Formula	Space group	System	Theory	Seebeck coefficient S at T = 900 K and doping concentration 1e+18 cm⁻³ [μV/K]	Seebeck coefficient S at T = 900 K and doping concentration 1e+19 cm⁻³ [μV/K]	Seebeck coefficient S at T = 900 K and doping concentration 1e+20 cm⁻³ [μV/K]	Seebeck coefficient S at T = 900 K and doping concentration 1e+21 cm⁻³ [μV/K]
monoclinic PdP2 (palladium diphosphide)	#15	positive charge carriers (holes)	HSE06 + spin-orbit coupling	453	532	338	147